[r2SCAN] Ti₁₀Sn₃Sb₃ (P6̄2m): density = 6.59 g/cm³, energy above competing phases = 18 meV/atom, cohesive energy = 4.49 eV/atom, states at Fermi level = 0.53 per eV per atom
[HSE06] rock-salt AgF (Fm-3m): computed least direct gap = 3.05 eV; vs experiment: smallest direct gap 4.63 eV (single crystal, direct transition at zone centre)
[r2SCAN] Fe14CoAl (Cmmm): formation energy = -0.07 eV per atom
[r2SCAN] Hf₃Pt₃Sb₄ (I4̄3d): formation energy = -0.79 eV per atom
[PBEsol+DMFT at 600 K with a fixed double counting] Fe₃Pd₁₃ (P4/mmm), double counting: fixed, bands: pbesol, kelvin: 600: magnetic ions' share of the states at the poorer edge of the gap by DMFT, taken as 0 if there is no gap or a wide band sets it = 0.00 %
[r2SCAN] YSc₃O₆ (Ia3̄): magnetic moment = 0.00 μB per atom
[r2SCAN] BeB₂C₂ (Pmmn): formation energy = -0.15 eV per atom
[r2SCAN] DyCr₂Si₂C (P4/mmm): bulk modulus = 157 GPa
[r2SCAN] SrPb2SnTe4 (P4/mmm): formation energy = -0.81 eV per atom
[G0W0@HSE06] BaGe2 (Pnma): least direct gap by G0W0 from HSE06 = 1.31 eV, excess of the least direct gap over the band gap by G0W0 from HSE06 = 0.13 eV; vs experiment: band gap 1.0 eV (orthorhombic)
[HSE06] Cs₂LiVO₄ (Cmc2₁): computed least direct gap = 5.71 eV
[r2SCAN] Ti₂CuIn (I4/mmm): density = 6.84 g/cm³, energy above competing phases = 37 meV/atom, cohesive energy = 4.10 eV/atom, states at Fermi level = 0.40 per eV per atom
[r2SCAN] O3-NaVO₂: formation energy = -2.40 eV per atom
[r2SCAN] K2LiInF6 (Fm-3m): density = 3.77 g/cm³, energy above competing phases = -11 meV/atom, cohesive energy = 4.13 eV/atom
[r2SCAN+rVV10] Ca₅Bi₂Te₂S₆ (P3̄m1): magnetic moment = 0.00 μB per atom
[r2SCAN] LiZrAs (P4/nmm): density = 5.64 g/cm³, energy above competing phases = 25 meV/atom, cohesive energy = 4.39 eV/atom, states at Fermi level = 0.44 per eV per atom